When the reaction O-H* + Si(nPr)Cl3 → O-Si(nPr)Cl2* + HCl (Si(nPr)Cl3 = trichloro(propyl)silane) on OH-terminated amorphous HfO₂ (6.7 OH nm⁻²) (supercell area 1.19 nm², p_gas = 10 Pa) is calculated with transition-state theory on r2SCAN+rVV10 (remark: this method missed its lab check on sticking probabilities; a higher saddle may lie on the way; includes a rearrangement of the surface; one patch of a glass that a learned potential made; other bonds change too; the saddle may be that of another motion), the Arrhenius activation energy of the reaction from the adsorbed state (250 °C) is 0.43 eV, the log10 of the prefactor of the reaction from the adsorbed state in s⁻¹ (250 °C) is 13.2 and the log10 of the rate constant of the reaction from the adsorbed state in s⁻¹ (250 °C) is 9.0. We ran transition-state theory on optB88-vdW//r2SCAN+rVV10 on the reaction Hf(NMe2)4 → C8H23HfN4* + H* (by C-H scission; Hf(NMe2)4 = tetrakis(dimethylamido)hafnium) at a full inhibitor layer of aniline (bound by aniline → C6H6N* + ½ H2; 3.3 per nm²), less one molecule per cell, on pristine Ru(10-10) (supercell area 0.92 nm², p_gas = 10 Pa) (remark: not checked against measurements; crowded by its periodic images; its electronic state is in doubt; r2SCAN+rVV10's magnetism here may be an artefact; with estimated vibrations) and found that its Arrhenius activation energy of the reaction from the adsorbed state (250 °C) is 0.74 eV and its log10 of the rate constant of the reaction from the adsorbed state in s⁻¹ (250 °C) is 1.2. When MoCl5 adsorbed on a full inhibitor layer of (dimethylamino)trimethylsilane (bound by SiMe3(NMe2) → SiC5H14N* + ½ H2; 2.0 per nm²), less one molecule per cell, on pristine Cu(100) (supercell area 1.01 nm², p_gas = 10 Pa) is calculated with transition-state theory on rev-vdW-DF2//r2SCAN+rVV10 (remark: not checked against measurements; with estimated vibrations), the log10 of the equilibrium fractional coverage by the intact molecule, ignoring reactions (400 °C) is 0.0. When the reaction Ta(NtBu)(NMe2)3 → C10H26N4Ta* + H* (by C-H scission; Ta(NtBu)(NMe2)3 = (tert-butylimido)tris(dimethylamido)tantalum) at a full inhibitor layer of aniline (bound by aniline → C6H6N* + ½ H2; 2.7 per nm²), less one molecule per cell, on pristine W(110) (supercell area 1.48 nm², p_gas = 10 Pa) is calculated with transition-state theory on r2SCAN+rVV10 (remark: not checked against measurements; its electronic state is in doubt; with estimated vibrations), the Arrhenius activation energy of the reaction from the adsorbed state (250 °C) is 0.44 eV, the log10 of the prefactor of the reaction from the adsorbed state in s⁻¹ (250 °C) is 9.1 and the log10 of the rate constant of the reaction from the adsorbed state in s⁻¹ (250 °C) is 4.9.